DFT results

1. scandium gallium aluminum nitride (ScGaAlN3) in P3m1: GW (G0W0 from PBE) calculated band gap 2.50 eV
2. tantalum molybdenum carbide (Ta3MoC4) in Pm-3m: revPBE calculated band gap 0.00 eV
3. GaAl2NP2 in P3m1: MS2 calculated band gap 0.43 eV
4. PtPdSe2S2 in P21/c, +0.8% equibiaxial strain in (001): PBEsol calculated band gap 0.36 eV
5. Ti-Ta-Al compound Ti3TaAl8 in Imm2: r²SCAN calculated band gap 0.00 eV
6. Hg6S3Te2Se in P31m: HSEsol calculated band gap 0.00 eV
7. Rb2CuSbCl6 in Fm-3m: WC calculated band gap 0.58 eV
8. ZrCd2 in Fd-3m, on the lattice of ZrZn2: LDA calculated band gap 0.00 eV
9. ZrGeO4 in P-4m2: GW (G0W0 from PBEsol) calculated band gap 2.21 eV
10. CuPt-type GaAs0.5Sb0.5, at 3 GPa: PBEsol calculated band gap 0.00 eV; vs experimental value: GaAs0.5Sb0.5 (alloy, F-43m) at ambient pressure: band gap = 0.81 eV
11. yttrium palladium germanide (YPd3Ge) in P4mm, +3% equibiaxial strain in (001): PBE calculated band gap 0.00 eV
12. LaYB6C6 in R3m, +2% equibiaxial strain in (0001): revPBE calculated band gap 0.00 eV